First-principles data

the transition state of the gas-phase ligand exchange Rh(CH2CHCH2)(CO)2 + GeH4 → RhH(CO)2 + GeH3CH2CHCH2, singlet path, step 2 of 2 by ωB97X-D3(BJ) -> rhodium–carbon distance for the bond that the reaction cleaves 2.21 Å, MBO(Rh–C) for the bond broken during the reaction 1.09, germanium–hydrogen distance for the bond that the reaction cleaves 3.07 Å, MBO(Ge–H) for the bond broken during the reaction 0.00, r(Rh–H) for the bond made in the reaction 1.59 Å, Mayer bond index of the Rh-H bond that the reaction creates 0.80